crystal, space group, method, remark, total magnetic moment per atom [μB/atom]
Mn3FeRh6 intermetallic, "Cm, monoclinic", DFT (r2SCAN), -, 0.80
Na4Hf3O9, "P212121, orthorhombic", r²SCAN0, -, 0.00
MgAs2Te4, "R-3m, rhombohedral", r²SCAN+rVV10, -, 0.00
WAlZnCuN4, "I-4, tetragonal", hybrid DFT (HSE06), -, 0.00
In3Sn intermetallic, "Pm-3m, cubic", DFT (PBEsol), -, 0.00
K4Cu3O2(BO3), Pmmn, r²SCAN+U, -, 0.00
gallium tin germanide (GaSn2Ge2), "I-4, tetragonal", r²SCAN+rVV10, -, 0.00
calcium thulium magnesium sulfide (CaTm5MgS8), "Immm, orthorhombic", DFT (PBEsol), 4f moments left out, 0.00